Crystal	Space group	System	Method	Remark	Surface energy relative to the bulk and H2 molecules [J/m²]
β-silicon carbide(110) surface	-	4.6 Å layer with hydrogen surface passivation	rSCAN	doubtful: it includes the strain energy of another functional's geometry	-0.117
GeSiSn(100) surface	Imm2	8.3 Å layer with hydrogen surface passivation	PBE+D3	doubtful: it includes the strain energy of another functional's geometry	0.262
ordered Sn0.25Si0.75(11-20) surface	P3m1	8.1 Å layer with hydrogen surface passivation	GGA-PBE	-	0.097
diamond-cubic Ge	Fd-3m	(111) surface, 16.3 Å film, hydrogen-capped	PBE+D3	-	0.415